Calculated properties

- Hf₀.₅Zr₀.₅O₂:Ti (Pca2₁, Ti on 12.5% of cation sites), (111) film at 0% biaxial strain, one quasi-random Hf14Zr14Ti4O64 cell: r2SCAN+rVV10 mean Born effective charge of Ti 5.28 e, mean Born effective charge of Hf 5.31 e, mean Born effective charge of Zr 5.37 e, mean Born effective charge of O -2.67 e
- gaseous Ni(CO)3, name: tricarbonylnickel: ωB97X-D3(BJ) Hirshfeld charge on the Ni atom -0.02 e, Hirshfeld charge on each carbonyl ligand 0.01 e
- gaseous SiMe3(nPr), name: trimethyl(propyl)silane: ωB97M-V//ωB97X-D3(BJ) C 2p share of the orbital emptied by vertical ionization 71 %, Si 3p share of the orbital emptied by vertical ionization 14 %, H 1s share of the orbital emptied by vertical ionization 11 %, root-mean-square radius of the orbital emptied by vertical ionization 2.0 Å
- isolated system of one neutral sodium atom and one neutral antimony atom, lowest electronic state found, classical scattering by the repulsive part of the potential, by centre-of-mass energy: scalar-relativistic CCSD(T) (remark: not checked against measurements) momentum-transfer cross section (at 100 eV) 3.63 Å², momentum-transfer cross section (at 300 eV) 2.20 Å², momentum-transfer cross section (at 1000 eV) 1.08 Å², momentum-transfer cross section (at 3000 eV) 0.508 Å²